Simulation summary

PBEsol run on Hf2In4Ga in P4/mbm, neutral In-on-Hf antisite, 28-atom cell finished: D(E) averaged from about 0.4 eV below to about 0.4 eV above E_F = 0.480 states/eV per atom
MACE-MPA-0 (machine-learned potential) run on Hf6RuIn2 in P-62m, no. 189, Ag_In defect, 1 in 6 finished: substitutional energy = 0.65 eV
r²SCAN run on V3C in Pmmn, (100) surface, 10.4 Å film finished: D(E) averaged from about 0.2 eV below to about 0.2 eV above E_F = 1.029 states/eV per atom
r²SCAN run on (001) γ-LiFeO2 surface, 4.1 Å film (remark: doubtful) finished: E_vac − E_F = 4.90 eV
HSE06 run on (010) TiAlNb2C4 surface in C2/m, no. 12, 6.2 Å film finished: calculated energy band gap = 0.00 eV
rVV10 run on AuClF in C2/c, no. 15 finished: volume per atom = 20.2 Å³ per atom
SCAN run on CsRb3Pb4Br12 in Im-3m (remark: doubtful: it includes the strain energy of another functional's geometry) finished: E_form = -1.51 eV/atom
MACE-MPA-0 (machine-learned potential) run on CrPt4 in C2/m, no. 12, v_Pt⁰ defect (site 2 of 2), 30-atom cell, Cr-rich finished: formation energy E_f = 1.03 eV
PET-OMat-S (machine-learned potential) run on SrAg2Al5 in Immm, no. 71, Cd_Ag defect, 1 in 8 finished: substitutional energy = 0.64 eV
HSE06 run on TaPO5 in P4/nmm, neutral P vacancy, 28-atom cell (remark: doubtful: differences from other cells or methods may come from unequal k-meshes, smearings or other settings) finished: max. atomic spin moment m_s = 0.992 μB
HISS run on Ti5Ni7 in P-3m1, (10-10) surface, 8.2 Å film finished: E_vac − E_F = 4.01 eV
PBEsol run on CaYPd6 in P4/mmm, no. 123, v_Ca⁰ defect, 32-atom cell, from the pure elements finished: formation energy E_f = 3.93 eV